Calculated properties

When Lu3TaO7 [No. 20] is calculated with HSE06 hybrid DFT, the calculated widest gap near the Fermi level is 5.115 eV and the calculated gap between filled and empty levels is 5.115 eV. We ran AM05 on a (110) slab of SrGaSb [No. 62] (8.3 Å film) and found that its work function is 3.0 eV. When a (10-10) slab of Sc3MnAl3Si2 [No. 189] (5.7 Å film) is calculated with HSE06 hybrid DFT (remark: not the ground state), the density of states within about 0.2 eV of the Fermi level is 0.344 states/eV per atom, the spin polarisation near the Fermi level is -39.12 % and the largest spin moment on one atom is 3.714 μB. We ran HSE06 hybrid DFT on Cu incorporated on the Pb sublattice (CuPb) in lead(II) oxide (PbO) [No. 87] (1 in 12) (remark: doubtful: it includes the strain energy of another functional's geometry) and found that its substitution energy is 1.1 eV. When a (010) slab of ordered W0.5Mo0.5 [No. 38] (8.9 Å film) is calculated with r²SCAN+SOC, the surface energy is 3.3 J/m2. We ran r²SCAN+D3(BJ) on a two-dimensional crystal of antimony trisulfide (Sb2S3) [No. 14] (1 layer) and found that its ionization energy is 5.7 eV. We ran r2SCAN meta-GGA on a neutral vacant Cd site (VCd) (site 2 of 2) in Cd2HgS3 [No. 186] (36-atom cell) (remark: doubtful: the moment doesn't fit the electron count, so bands are partly filled on this k-mesh) and found that its net spin moment of the cell is 1.115 μB and its largest spin moment on one atom is 0.191 μB. When Rb3RhH6 [No. 225] is calculated with r2SCAN meta-GGA, the lattice constant a is 8.695 Å. We ran DFT (PBEsol) on Cs5AuBr4 [No. 139] and found that its formation energy is -1.5 eV/atom. When Bi incorporated on the Sn sublattice (BiSn) in a sheet of SnTeS4 (1 in 12) is calculated with rMS-RPBEl (remark: doubtful: it includes the strain energy of another functional's geometry), the substitution energy is 1.0 eV. When C incorporated on the N sublattice (CN) (6-fold site) in Ca3NbN3 [No. 63] (1 in 12) is calculated with DFT (PBEsol) (remark: doubtful), the net spin moment of the cell is 0.333 μB and the largest spin moment on one atom is 0.057 μB. When a (100) slab of HfZr2Ga2 [No. 127] (7.2 Å film) is calculated with r2SCAN meta-GGA, the surface energy is 2.2 J/m2. When the (10-10) surface of ZrNbMn4 [P-3m1] (12.5 Å film) is calculated with r2SCAN meta-GGA, the calculated band gap is 0.0 eV. We ran HISS on Al incorporated on the Zn sublattice (AlZn) in zinc orthotitanate (Zn2TiO4) [No. 227] (1 in 8) and found that its calculated widest gap near the Fermi level is 4.079 eV, its calculated gap between filled and empty levels is 0.000 eV, its net spin moment of the cell is 1 μB and its largest spin moment on one atom is 0.390 μB. When undoped Zn2TiO4 (cubic inverse spinel, Fd-3m) is measured, the optical gap is 3.44 eV (direct Tauc plot, phase assigned within multiphase powder, diffuse reflectance Tauc plot). When TaCoAl2 [No. 123] is calculated with PBEsol+DMFT, the largest lasting moment of a d shell in the paramagnet is 0.214 μB, the largest instantaneous moment of a d shell is 1.322 μB and the mass enhancement of the quasiparticles is 1.325. When Ti2TaNbC3 [No. 160] is calculated with DFT (PBEsol) (remark: doubtful: the cell is unstable against strain in DFT), the elastic constant C11 is 420.2 GPa, the elastic constant C12 is 117.5 GPa, the elastic constant C13 is 144.3 GPa, the elastic constant C33 is 393.0 GPa and the elastic constant C44 is -70.87 GPa.